Compound	System	Functional	Remark	Result
amorphous 1:2:1 indium-gallium-zinc oxide	Ga atom (bonded to 5 O; 3.89 Å from the defect) at interstitial H (charge -1; as H on metal; nearest metals Ga at 1.7 Å, In at 2.1 Å, Zn at 3.5 Å, Ga at 3.6 Å and Ga at 3.8 Å)	LAK on r2SCAN geometries	such values missed their lab check; a learned potential made the glass; usually not the lowest form at this charge; includes a lasting rearrangement of the glass; the sign means little, as η is near 1	⁷¹Ga quadrupole coupling C_Q (eQV_zz/h) -9.6 MHz
amorphous 2:1:3 indium-gallium-zinc oxide	Ga atom (bonded to 4 O; 2.90 Å from the defect) at an O vacancy (charge +2; the missing O was bonded to 2 In and 1 Zn; nearest metals In at 2.3 Å, In at 2.5 Å, Zn at 2.8 Å, Ga at 2.9 Å and Ga at 3.0 Å)	LAK on r2SCAN geometries	such values missed their lab check; a learned potential made the glass	⁷¹Ga quadrupole coupling C_Q (eQV_zz/h) 12.4 MHz
amorphous 1:4:1 indium-gallium-zinc oxide	Ga atom (bonded to 5 O; 2.97 Å from the defect) at interstitial H (charge -1; as H on metal; nearest metals Ga at 1.7 Å, Zn at 1.8 Å, Ga at 2.8 Å, Ga at 3.0 Å and Ga at 3.1 Å)	HSE06 on r2SCAN geometries	such values missed their lab check; a learned potential made the glass; usually not the lowest form at this charge	⁷¹Ga quadrupole coupling C_Q (eQV_zz/h) 15.5 MHz
non-crystalline Ga₂O₃	Ga atom (bonded to 6 O at 1.90 to 2.18 Å), melt-quench model no. 8, without defects	r2SCAN	such values missed their lab check; a learned potential made the glass	⁷¹Ga quadrupole coupling C_Q (eQV_zz/h) 17.7 MHz; asymmetry η_Q of the quadrupole coupling tensor 0.45